DFT results

Task: estimate the ωB97M-V//ωB97X-D3(BJ) result for the gas-phase dissociation CoHCl2⁻ → CoCl2 + H⁻ (remark: not checked against measurements).
Answer: dissociation energy at 0 K 3.72 eV

Task: estimate the rev-vdW-DF2 result for MoO₂ on Mo(321) (remark: this method missed its lab check).
Answer: adsorption energy (negative if bound) -7.70 eV and formation energy (against Mo(s), H2O(g) and H2(g)) -3.42 eV

Task: estimate the HSE06 on r2SCAN geometries result for a Ga atom (bonded to 4 O; 3.54 Å from the defect) at interstitial H (charge +1; as a hydroxyl; nearest metals Zn at 2.4 Å, In at 2.5 Å, In at 2.8 Å, In at 3.0 Å and In at 3.1 Å) in amorphous indium gallium zinc oxide with an atomic ratio of In:Ga:Zn = 5:1:3 (remark: such values missed their lab check; a learned potential made the glass; the sign means little, as η is near 1).
Answer: quadrupole coupling C_Q of ⁷¹Ga 18.7 MHz

Q: What does DFT-PBEsol give for polar o-Hf₀.₅Zr₀.₅O₂ with 6.25% of the cations replaced by Ca and 3.12% of the O sites left vacant as compensation (cell and ions relaxed to zero stress, single Hf₁₅Zr₁₅Ca₂O₆₂ SQS cell) (remark: not checked against measurements)?
A: The Hill bulk modulus is 203 GPa and the Hill shear modulus is 94 GPa.

Task: estimate the r2SCAN+rVV10 result for Pt(MeCp)Me3 adsorbed on fluorinated monoclinic HfO2(001), with 7.6 bridging F per nm² (molecular adsorption, coverage 0.95 nm⁻²) (remark: one of several forms of this termination; the surface is metastable, as it has a lower form).
Answer: shortest bond from adsorbate C to surface Hf 2.68 Å, largest change in Pt-C bond length on adsorption 0.039 Å and largest change in C-C bond length on adsorption 0.022 Å

Task: estimate the CCSD(T)//ωB97X-D3(BJ) result for the formation of the SiFCl₂⁺/H⁻ ion pair in electron collisions with free SiHFCl₂ molecules (remark: not checked against measurements).
Answer: thermochemical threshold energy at 0 K 11.45 eV

Task: estimate the RPBE result for the Si adatom on the terminating Si layer of C49-structured TiSi₂(021) (ideal, unreconstructed surface) (remark: the same calculation in r2SCAN missed its lab check on pure metals' adatoms; a lower path may exist; another, rearranged cut of this plane is lower; this ideal face wouldn't be stable in equilibrium).
Answer: migration barrier (across [100]) 1.00 eV

Q: What does DFT-PBEsol give for cubic Laves phase LaOs₂ (r2SCAN-relaxed structure)?
A: The mean Fermi velocity is 3.64 ×10⁵ m/s.

Q: What does rev-vdW-DF2 give for the elementary step CH₂CHCC* → CHCHCC* + H* on β-Mo₂N(001) (Mo/N termination) (remark: not checked against measurements; the program warned about an electronic state)?
A: The reaction energy (each species adsorbed separately) is 0.01 eV.

Task: estimate the r2SCAN+rVV10 result for one Ne atom in methyl-terminated OSG (SiCOH) with Me/Si ≈ 0.67 (Si₂₇C₁₈O₄₅H₅₄ cell) (at the bottleneck of one cell, in a ring of 13 Si and 13 O atoms, centered 1.42 Å from the nearest atom of the unperturbed glass, shortest contact Ne–H 2.31 Å) (remark: the glass is a bond-switching model).
Answer: length of the hop over the barrier 5.4 Å, largest net move of an atom of the glass in the hop over the barrier 1.2 Å, barrier of that single hop from its shallower side (at coarser settings) 0.10 eV and barrier of that single hop from its deeper side (at coarser settings) 0.25 eV

Q: What does r2SCAN+rVV10 give for c-CeO₂(100) (fluorite, Fm-3m, free-standing slab, 8 cation layers) (before adsorption) (remark: not checked against measurements)?
A: The surface stress along the cell's 5.43 Å edge (positive if tensile) is 1.53 N/m, the surface stress perpendicular to the cell's 5.43 Å edge (positive if tensile) is 1.53 N/m and the magnitude of the shear surface stress along the cell's 5.43 Å edge is 4.09 N/m.

Task: estimate the transition-state theory on rev-vdW-DF2//r2SCAN+rVV10 result for the reaction [C4H12NSi]* + Ru(tmm)(CO)3 → [C4H12NSi]Ru(tmm)(CO)2* + CO (Ru(tmm)(CO)3 = tricarbonyl(trimethylenemethane)ruthenium) at a full inhibitor layer of bis(dimethylamino)dimethylsilane (bound by SiMe2(NMe2)2 + H* → SiC4H12N* + C2H7N; 0.7 per nm²) on methylated amorphous SiO2 (a model of SiOCH), with 2.8 Si-CH3 and 1.4 OH per nm² (1.45 nm² cell, gas at 10 Pa) (remark: not checked against measurements; an unconfirmed saddle; one patch of a glass that a learned potential made; the slab may have a lower form; with estimated vibrations).
Answer: Arrhenius activation energy of the reaction from the adsorbed state (250 °C) 1.94 eV, log10 of the rate constant of the reaction from the adsorbed state in s⁻¹ (250 °C) -5.6, log10 of the reverse rate constant in s⁻¹ (250 °C) 5.3 and log10 of the reaction probability per collision (250 °C) -19.1

Task: estimate the B3LYP-D4/C-PCM result for the first intermediate in the aqueous cleavage of the Si-N bond of Si(NH2)2(OH)-NHSiH3 (a cluster model of silicon nitride) by water (helped by H2PO4⁻) (3 further explicit waters, etchant at 1 mol/L, associative path; at this point: adduct).
Answer: Si-N distance (bond to the leaving group) 1.736 Å

Task: estimate the DFT-HSE06 result for an O atom (bonded to 1 H at 0.96 Å and 1 Si at 1.60 Å with an angle of 119°; 4.8 Å from the defect's centre; 3.5 Å into the amorphous SiO2 from the interface at the Si face (0001) of 4H-SiC) at an O vacancy (charge 0; 3.8 Å into the amorphous SiO2 from the interface at the C face (000-1) of 4H-SiC) in a stack of SiO2 on the polar faces of 4H-SiC (remark: one small model of the interface).
Answer: intrinsic-atomic-orbital (IAO) charge of O (ground state) -0.85 e

Task: estimate the rev-vdW-DF2 result for an adlayer of BH on Ir(211) (1.09 nm² cell).
Answer: mean formation energy per adsorbate (20.1 per nm², against BH3(g) and H2(g)) -1.73 eV, mean formation energy per adsorbate (21.0 per nm², against BH3(g) and H2(g)) -1.66 eV, mean formation energy per adsorbate (21.9 per nm², against BH3(g) and H2(g)) -1.60 eV and mean formation energy per adsorbate (23.8 per nm², against BH3(g) and H2(g)) -1.48 eV

Q: What does DFT-r2SCAN give for a Zn atom (bonded to 4 O; 3.42 Å from the defect) at an O vacancy holding one H (charge +1; as H on metal; the missing O was bonded to 2 In and 2 Zn; nearest metals Zn at 2.2 Å, In at 2.2 Å, Zn at 2.6 Å, Zn at 2.6 Å and In at 2.7 Å) in amorphous indium gallium zinc oxide with an atomic ratio of In:Ga:Zn = 5:1:6 (remark: such values missed their lab check; a learned potential made the glass)?
A: The quadrupole coupling C_Q of ⁶⁷Zn is -12.8 MHz and the field-gradient asymmetry η is 0.71.

Task: estimate the LAK on r2SCAN geometries result for a Ga atom (bonded to 4 O and 1 H; to 5 O without the defect; 1.92 Å from the defect) at an O vacancy holding two H (charge +2; as one H on metal and a hydroxyl; the missing O was bonded to 3 Ga; nearest metals Ga at 1.8 Å, Ga at 1.9 Å, Ga at 2.2 Å, Ga at 2.8 Å and Ga at 2.9 Å) in amorphous Ga2O3 (remark: such values missed their lab check; a learned potential made the glass).
Answer: quadrupole coupling C_Q of ⁷¹Ga 8.4 MHz

Task: estimate the r2SCAN+rVV10 result for MoOCl4 adsorbed on bare amorphous Al2O3 (1.11 nm² cell) (remark: one patch of a glass that a learned potential made; the adsorbed molecule has a nearly broken bond).
Answer: shortest distance from the molecule's Mo to the surface's O 1.92 Å, shortest distance from the molecule's Cl to the surface's Al 2.20 Å, elongation of the molecule's most stretched Mo-Cl bond on adsorption 20 % and net Bader charge of the adsorbed molecule -0.39 e

Task: estimate the PBEsol + Boltzmann transport with a constant mean free path result for Sc3RhC4 [C2/m] (r2SCAN structure, axes c < a < b) (remark: the same calculation in r2SCAN missed its lab check; so anisotropic that a polycrystal's value can lie far from the mean).
Answer: ordinary weak-field Hall coefficient at 295 K (negative if electron-like) (averaged over directions) 7.87 ×10⁻¹⁰ m³/C

Q: What does DFT-r2SCAN give for Mo_i in amorphous AlN (ensemble mean over amorphous models, lowest-energy site in each) (remark: not checked against measurements; a learned potential made the glass)?
A: The transition level above valence band (+4/+3) is 0.15 eV, the transition level above valence band (+3/+2) is 0.68 eV, the transition level above valence band (+2/+1) is 1.02 eV and the transition level above valence band (+1/0) is 1.59 eV.

Q: What does ωB97M-V//ωB97X-D3(BJ) give for the bimolecular gas-phase addition step NH₃ + OsO₄ → OsO₂(NH₂O)(OH) (remark: not checked against measurements)?
A: The activation enthalpy at 298 K (from separated reactants, singlet path) is 153.9 kJ/mol.

Task: estimate the r2SCAN with HSE06 band edges result for B on the O site (B_O) in MgAl₂O₄ spinel (optimal growth conditions for doping, B at -0.19 eV and O at -5.61 eV on a chemical-potential scale where the pure elements are 0) (remark: an unsure finite-size correction; not checked against measurements).
Answer: formation energy with Fermi level at valence band top (charge +5) -10.92 eV, formation energy with Fermi level at valence band top (charge +4) -7.79 eV, formation energy with Fermi level at valence band top (charge +3) -6.14 eV, formation energy with Fermi level at valence band top (charge -3) 24.60 eV and formation energy with Fermi level in mid gap 4.63 eV

Task: estimate the ωB97X-D3(BJ) result for the transition state of the gas-phase addition MoOCl3 + HCl → Mo(OH)Cl4 (doublet path).
Answer: magnitude of the imaginary frequency 1274 cm-1, total Hirshfeld charge on the first reactant's atoms 0.06 e and net spin population on the first reactant's atoms 0.98

Q: What does rev-vdW-DF2//r2SCAN+rVV10 give for N₂O on Si(111) whose top Si atoms each carry one CH₃ (coverage 0.87 per nm², reacted: CH3N2O (with CH3 from the surface, on Si)) (remark: not checked against measurements; other products may be lower)?
A: The reactive adsorption energy from the gas (negative if exothermic) is -0.41 eV.